compound, functional, remark, log10 of the high-pressure-limit rate constant (cm³ molecule⁻¹ s⁻¹) for the triplet pathway at 100 °C, log10 of the high-pressure-limit rate constant (cm³ molecule⁻¹ s⁻¹) for the triplet pathway at 200 °C, log10 of the high-pressure-limit rate constant (cm³ molecule⁻¹ s⁻¹) for the triplet pathway at 300 °C, log10 of the high-pressure-limit rate constant (cm³ molecule⁻¹ s⁻¹) for the triplet pathway at 400 °C
gas-phase oxidative addition Rh(EtCp) + NH3 → RhH(EtCp)(NH2), transition-state theory with Eckart tunneling on r²SCAN-D4//ωB97X-D3(BJ), "the same calculation in ωB97M-V missed its lab check on rates; needs a change of spin, so may be far slower; may be far slower at low pressure", -9.6, -10.3, -10.8, -11.1